Computed values

Mn2Pd7Au2 in Imm2 / DFT-r2SCAN / plasma frequency: 3.58 eV / rms Fermi velocity: 4.90 ×10⁵ m/s / resistivity times mean free path: 20.2 ×10⁻¹⁶ Ω m² / lowest plasma frequency: 3.35 eV / highest plasma frequency: 3.84 eV / resistivity times mean free path along best axis: 17.4 ×10⁻¹⁶ Ω m²
ScCoZn2 in Cmcm / DFT-r2SCAN / plasma frequency: 2.99 eV / rms Fermi velocity: 3.30 ×10⁵ m/s / resistivity times mean free path: 19.6 ×10⁻¹⁶ Ω m² / lowest plasma frequency: 2.80 eV / highest plasma frequency: 3.17 eV / resistivity times mean free path along best axis: 18.0 ×10⁻¹⁶ Ω m²
CaAuIn4 in Cmcm / DFT-r2SCAN / plasma frequency: 4.52 eV / rms Fermi velocity: 8.50 ×10⁵ m/s / resistivity times mean free path: 22.3 ×10⁻¹⁶ Ω m² / lowest plasma frequency: 4.18 eV / highest plasma frequency: 5.08 eV / resistivity times mean free path along best axis: 18.8 ×10⁻¹⁶ Ω m²
La3Pt2Sn4 in C2/m / DFT-r2SCAN / plasma frequency: 2.64 eV / rms Fermi velocity: 3.45 ×10⁵ m/s / resistivity times mean free path: 27.7 ×10⁻¹⁶ Ω m² / lowest plasma frequency: 2.08 eV / highest plasma frequency: 3.03 eV / resistivity times mean free path along best axis: 24.1 ×10⁻¹⁶ Ω m²